We ran rMS-RPBEl on Mo substituting for Cr in TaCr2 in Fd-3m (1 in 16) and found that its density of states within about 0.4 eV of the Fermi level is 0.985 states/eV per atom.
When neutral platinum on the germanium site (next to 1 Ni and 8 Pt) in monoclinic Pt5NiGe3 (platinum nickel germanide) in Cm (calculated in a cell of 27 atoms) is calculated with r²SCAN+SOC, the density of states within about 0.4 eV of the Fermi level is 0.445 states/eV per atom.
When the (110) surface of Hf2Zn2Ga in Cmmm (8.0 Å film) is calculated with r²SCAN, the surface energy is 2.13 J/m2.
We ran r²SCAN on tetragonal Fe-Sn compound FeSn2 in I4/mcm (remark: not the ground state) and found that its formation energy is 0.14 eV/atom.